Compound & Space group & Method & Remark & Result \\
\hline
YbNiSn & Pnma, No. 62 & r2SCAN & - & absorption of a small sphere in water (400 to 700 nm) 21 μm²/μm³; absorption of a small sphere in water (700 to 1350 nm) 7.4 μm²/μm³ \\
Ba2Cu4Sb3As & P-4m2 & r2SCAN & - & nearest neighbours (Cu–As) 2.63 Å; nearest neighbours (Cu–Sb) 2.63 Å; nearest neighbours (Ba–Cu) 3.50 Å \\
Rh$_{5}$Zn$_{2}$SiB$_{2}$ & P4/mbm, No. 127 & r2SCAN & - & plasma frequency 2.88 eV; rms Fermi velocity 4.34 ×10⁵ m/s; resistivity times mean free path 29.7 ×10⁻¹⁶ Ω m²; lowest plasma frequency 2.45 eV; highest plasma frequency 3.60 eV; resistivity times mean free path along best axis 20.8 ×10⁻¹⁶ Ω m² \\
ordered Zn$_{2}$Ga$_{0.5}$Al$_{2.5}$ & C2/m, No. 12 & r2SCAN & - & permittivity at 633 nm (ε1) -49; permittivity at 633 nm (ε2) 18 \\
In$_{4}$SnSe$_{4}$ & Pa-3, No. 205 & r²SCAN+rVV10 & - & bulk over shear modulus 1.90; longitudinal sound speed 2.99 km/s; transverse sound speed 1.66 km/s; mean sound speed 1.85 km/s; Debye temperature 180 K; minimum lattice thermal conductivity 0.37 W/(m K) \\
RhZn$_{2}$Al & I-4m2, No. 119 & r2SCAN & - & reflectance (450 nm) 45 %; reflectance (550 nm) 42 %; reflectance (633 nm) 46 %; reflectance (650 nm) 47 % \\
CaMgAg$_{4}$Ga$_{2}$ & R-3m, No. 166 & r2SCAN & - & energy of formation -0.17 eV per atom \\
Ba$_{2}$Au$_{3}$ & R-3m, No. 166 & r2SCAN & metallic, and in good metals electrons carry most of the heat & electronic thermal conductivity by Wiedemann Franz at 300 K 22 W/(m K); bulk over shear modulus 2.55; longitudinal sound speed 2.57 km/s; transverse sound speed 1.30 km/s; mean sound speed 1.46 km/s; Debye temperature 137 K; minimum lattice thermal conductivity 0.28 W/(m K) \\